DFT results

Calculations on Pd₂AgAl₈ in #12 with r2SCAN yield a resistivity times mean free path along worst axis of 20.4 ×10⁻¹⁶ Ω m².